We ran r²SCAN on FeSi15(CN2)8N16 [P1] (remark: the magnetic order is undecided) and found that its net magnetic moment μ is 0.07 μ_B/atom. We ran r2SCAN+rVV10 on Cd2ZnSe3 [Imm2, #44] and found that its net magnetic moment μ is 0.00 μ_B/atom. When V3Mn3Si2 [R32] is calculated with r²SCAN, the net magnetic moment μ is 0.32 μ_B/atom. When luzonite-type InGa3P4 is calculated with r2SCAN+rVV10, the net magnetic moment μ is 0.00 μ_B/atom. When UOs2Si2 [I4/mmm, #139] is calculated with r²SCAN, the net magnetic moment μ is 0.00 μ_B/atom. When CdZn4S5 [P63mc, #186] is calculated with r²SCAN, the net magnetic moment μ is 0.00 μ_B/atom. We ran r²SCAN on CaY2BeO5 [P21/c, #14] and found that its net magnetic moment μ is 0.00 μ_B/atom. When ScAg3Zn8 [P3m1, #156] is calculated with DFT-LDA, the net magnetic moment μ is 0.00 μ_B/atom. We ran r2SCANh on LaRhIn [P-62m] and found that its net magnetic moment μ is 0.00 μ_B/atom. When Ga6Se7 [P21/m, #11] is calculated with r2SCAN+rVV10, the net magnetic moment μ is 0.00 μ_B/atom. When Y4In2O [I4/mmm, #139] is calculated with r²SCAN, the net magnetic moment μ is 0.00 μ_B/atom. We ran r2SCAN+rVV10 on NbBe [Pm-3m, #221] and found that its net magnetic moment μ is 0.00 μ_B/atom. We ran r²SCAN on barium germanate [P21/c, #14] and found that its net magnetic moment μ is 0.00 μ_B/atom. We ran r²SCAN on Sr4Cr3O9 [P3, #143] (remark: the magnetic order is undecided) and found that its net magnetic moment μ is 0.04 μ_B/atom. When Co8InB15O32 [P1, #1] is calculated with r2SCAN+U, the net magnetic moment μ is 0.00 μ_B/atom. When Nd2Ni2In [P4/mbm, #127] is calculated with r²SCAN (remark: 4f moments left out), the net magnetic moment μ is 0.00 μ_B/atom.